Calculated properties

| formula | space group | system | theory | remark | result |
|---|---|---|---|---|---|
| Ca2Au2Pb intermetallic | P4/mbm | r2SCAN structure | PBEsol + Boltzmann transport with a constant relaxation time | the same calculation in r2SCAN missed its lab check on Hall coefficients for a constant mean free path; the mean Hall coefficient's sign depends on the scattering that is assumed | ordinary low-field Hall coefficient RH for B ∥ a at 295 K (negative for electrons) -0.099 ×10⁻¹⁰ m³/C; low-field ordinary Hall coefficient RH at 295 K for B ∥ c 4.92 ×10⁻¹⁰ m³/C; orientationally averaged weak-field ordinary Hall coefficient at 295 K 1.57 ×10⁻¹⁰ m³/C |
| amorphous In-Ga-Zn-O (In:Ga:Zn = 2:1:1) | - | In atom (bonded to 5 O; 2.57 Å from the defect) at an O vacancy holding two H (charge +2; as one H on metal and a hydroxyl; the missing O was bonded to 3 In; nearest metals In at 1.9 Å, In at 2.1 Å, In at 2.3 Å, In at 3.1 Å and Ga at 3.3 Å) | r²SCAN | not checked against measurements; a learned potential made the glass; without the cell's charged background, about 0.2 eV higher per unit of positive charge; with the core hole its sign may differ | initial-state In 1s core-level shift (CLS) from the mean In binding energy in the defect-free film 0.12 eV; initial-state In 1s core-level shift (CLS) from the same atom's binding energy in the pristine structure 0.20 eV |
| reactant complex of the gas-phase reaction HfCpCl3 + B(OH)(OSiH3)2 → Hf(OB(OSiH3)2)Cl3 + CpH | - | singlet; second reactant: a molecular model of boron's hydroxyl; surface modeled: silica | r2SCAN-D4//ωB97X-D3(BJ) | not checked against measurements | enthalpy relative to the separated reactants at 298 K -31.7 kJ mol⁻¹ |
| 4H-SiC (P63mc) with N on 1.56% of the Si sites (7.6×10²⁰ cm⁻³) | - | periodic array of neutral dopants, site beside 4 C (quasi-cubic), at the undoped r2SCAN lattice, site symmetry m, no spin-orbit coupling | HSE06 on r2SCAN geometries | not checked against measurements; another form is close in energy, and other methods may prefer it; the valence band edge is ill-defined | theoretical mean energy of the in-gap dopant band (majority spin, VBM = 0) 0.88 eV; theoretical offset from the valence band maximum to the bottom of the majority-spin in-gap dopant band 0.76 eV; theoretical upper limit of the majority-spin band of impurity gap states above the valence-band maximum (VBM) 0.98 eV; filling fraction of the dopant-induced majority-spin band in the gap 100 %; projection of the spin-up (majority) in-gap impurity band onto the N atom 34 %; percentage of the dopant-induced majority-spin band in the gap residing on the atoms next to nitrogen 32 % |